{"formula": "SrIn₄ (1 1 2) surface", "sg": "I4/mmm", "case": "outermost layer In, subsurface SrIn₂", "xc": "r2SCAN", "surface energy per unit area [J/m^2]": 0.44}
{"formula": "Ta₂Te", "sg": "P4/nmm", "case": "neutral Ta vacancy defect, site 2c at 0.25 0.25 0.79, Ta-rich", "xc": "r2SCAN+rVV10", "E_form [eV]": 1.34}
{"formula": "lithium chloride", "case": "neutral Cl vacancy defect, rock-salt, neutral, unpaired electrons: 1", "xc": "RPA+ on HSE06's orbitals", "remark": "this method missed its lab check", "defect formation energy (DFE) w.r.t. one half of a free Cl₂ molecule [eV]": 5.18}
{"formula": "Bi₃SbTe₆", "sg": "R-3m", "case": "substitutional Br impurity at the Te site, site 3a at 0 0 0", "xc": "r2SCAN+rVV10 with HSE06 band edges", "trap level E_t − E_v (+/0) [eV]": 0.71, "donor ionization energy (+/0) [eV]": 0.00}
{"formula": "Y₃Co₂Ge₄ (1 0 0) surface", "sg": "C2/m", "case": "outermost layer Ge, subsurface Y and, on the other side, outermost layer Y, subsurface Ge", "xc": "r2SCAN", "mean surface energy γ [J/m^2]": 1.32, "mean tensile surface stress τ (in-plane average) [N/m]": 1.2}
{"formula": "lithium hexafluorohafnate", "sg": "P-31m", "case": "Li vacancy defect", "xc": "r2SCAN with HSE06 band edges", "zero-phonon line (ZPL) for electron capture at q = 0 [eV]": 8.55, "relaxation energy for electron capture in charge state 0 [eV]": 2.78, "avg. phonon energy (e⁻ capture at q = 0) [meV]": 54, "lower limit on the Huang–Rhys factor for electron capture by a center of charge 0": 51.3, "configuration-coordinate crossing-point barrier for electron capture by the 0 charge state [eV]": 2.99, "peak photon energy emitted if electron capture by the 0 charge state is radiative [eV]": 5.77}
{"formula": "SrInTaO₅ (1 0 -2) surface", "sg": "C2/c", "case": "outermost layer O, subsurface O and SrInTaO", "xc": "r2SCAN", "surface energy per unit area [J/m^2]": 1.01}
{"formula": "Sr₆TiO₈", "sg": "Fm-3m", "case": "H in an interstitial position, in the growth that favours it most", "xc": "r2SCAN with HSE06 band edges", "formation energy with the Fermi level at midgap [eV]": -0.05}
{"formula": "theta-aluminium oxide", "case": "substitutional Hf impurity at the Al site neighboring a substitutional Hf impurity at the Al site", "xc": "HSE06", "remark": "the host may rearrange around Hf_Al–Hf_Al(-1)", "E_b (Hf_Al⁻ + Hf_Al⁰ ⇌ (Hf_Al-Hf_Al)⁻, positive means attraction) [eV]": 0.93}
{"formula": "TbHo₃S₆", "sg": "P2₁/m", "case": "substitutional Cl impurity at the S site, site 2e at 0.81 0.25 0.25, in the growth that favours it most", "xc": "r2SCAN with HSE06 band edges", "formation energy with the Fermi level at midgap [eV]": -0.68}
{"formula": "BaAl₄S₇ (0 1 0) surface", "sg": "Pmn2₁", "case": "outermost layer BaS₃, subsurface 2 Al, from the bulk band edges", "xc": "HSE06", "EA [eV]": 2.68}
{"formula": "defect chalcopyrite zinc gallium telluride", "sg": "I-4", "case": "substitutional Cr impurity at the Zn site", "xc": "HSE06", "trap level E_t − E_v (+/0) [eV]": 0.05, "donor ionization energy (+/0) [eV]": 1.75, "acceptor ionization energy (0/-) [eV]": 1.02, "trap depth E_c − E_t (0/-) [eV]": 0.78}
{"formula": "Y₃TaO₇ (0 0 1) surface", "sg": "Cmcm", "case": "outermost layer 2 O, subsurface YTa, from the bulk band edges", "xc": "r2SCAN", "valence band maximum below the vacuum level [eV]": 6.05}
{"formula": "La₃MnGa₅O₁₄ (10-10) surface", "sg": "P321", "case": "outermost layer O, subsurface La, from the bulk band edges", "xc": "r2SCAN+U", "EA [eV]": 3.64}
{"formula": "C₁₀H₈Br₄CdN₂ (0 0 1) surface", "sg": "P2₁/c", "case": "outermost layer H, subsurface H, from the bulk band edges", "xc": "HSE06", "valence band maximum below the vacuum level [eV]": 6.46}
{"formula": "SnSeS", "sg": "Pmn21", "xc": "HSE06", "calculated band gap energy E_g of the free-standing monolayer [eV]": 1.71}